First-principles data

vdW-DF-cx predicts that tetradymite-type Sb2Te2Se (space group R-3m) has a formation energy from the elements of -0.18 eV per atom.

r2SCAN meta-GGA gives the (101) facet of IrZr2 (space group I4/mcm) an E_vac − EF of 3.75 eV.

r2SCAN+rVV10 gives CeSr3S7 (space group Imm2) a shear modulus of elasticity of 27 GPa and an elastic modulus of 69 GPa.

Boltzmann equation in r2SCAN gives Li2EuSiTe4 (space group I-42m) a r2SCAN coherence fraction κC/(κP + κC) at 300 K of 7.07 % and a mean phonon Γ/ω (r2SCAN, 300 K) of 2.7 %.

r2SCAN+rVV10 gives Mg3Ag2 (space group I4/mmm) a shear modulus of elasticity of 32 GPa and an elastic modulus of 81 GPa.

r2SCAN meta-GGA gives Tl6Si2O7 (space group P-3) a B0 of 21 GPa.

isotropic Eliashberg theory in r2SCAN gives SnY3N2 (space group P63/mmc) an isotropic Eliashberg Tc (r2SCAN) of 0.0 K.

HSE06, on the structure from r2SCAN+U, of the electrons alone, at long wavelengths predicts that inverse spinel nickel ferrite (space group Imma) has a n_HSE06 of 2.311 and a Δn (HSE06) of 0.064. Measurements on NiFe2O4 (trevorite, Fd-3m) find a refractive index of 2.3 (at 589 nm).

Boltzmann equation in the hybrid HSE06 predicts that Cd2SeS (space group R3m) (temperature: 300) has a Tr(κph)/3 at 300 K at the HSE06 level of 10.1 W m-1 K-1, a lattice contribution to the thermal conductivity at 300 K, minimized over direction (Boltzmann equation, HSE06 hybrid functional) of 10.04 W m-1 K-1, a highest-to-lowest directional ratio of lattice thermal conductivity κl at 300 K obtained by solving the BTE with HSE06 of 1.01, an average phonon broadening relative to mode frequency at 300 K from the BTE with the HSE06 hybrid functional of 2.05 % and a relative weight of the Wigner coherence term in κ_lat at 300 K (BTE with the HSE06 hybrid functional) of 0.81 %.

phonons alone in r2SCAN, at 300 K predicts that Y3Se2S2 (space group C2/m) has a r2SCAN electron mean free path at 300 K, including any spin-orbit correction of 8.6 nm and an intrinsic (phonon-limited) resistivity ρe-ph at T = 300 K (r²SCAN plus SOC correction, if any) of 38.45 μΩ cm.

r2SCAN's bands fitted to HSE06's (with spin-orbit coupling) predicts that Ga3InSe4 (space group P63mc) has an Eg used (HSE06+SOC) of 1.65 eV.

r2SCAN meta-GGA predicts that AuMnSe4 (space group P2/m) (remark: the magnetic order is undecided) has a largest atomic magnetic moment of 3.96 Bohr magnetons, a μ0M of 0.33 T, an absolute value of the spin polarization at EF of 93 % and a magnetic energy difference ΔE = E_other − EFM (lowest-energy other order) of 2 meV per magnetic atom.